Simulation summary

Nb4AlC2P (P-6m2), neutral Al-on-Nb antisite (site 1 of 2), 32-atom cell; r²SCAN+SOC; density of states N(E) averaged over approximately EF ± 0.4 eV 0.368 states/eV per atom
CoPtSe4, gallium-on-cobalt substitution in a sheet, 1 out of 6; DFT (r2SCAN); density of states N(E) averaged over approximately EF ± 0.4 eV 0.746 states/eV per atom
rhombohedral BaMoO3 (No. 166), neutral molybdenum vacancy (site 1 of 2), 30-site supercell; AM05; density of states N(E) averaged over approximately EF ± 0.4 eV 0.404 states/eV per atom; spin polarization P close to the Fermi level 16.62 %; maximum local spin moment 0.624 Bohr magnetons
tetragonal TiTaWRu (No. 99), neutral titanium vacancy, 32-site supercell; DFT (PBEsol); density of states N(E) averaged over approximately EF ± 0.4 eV 0.675 states/eV per atom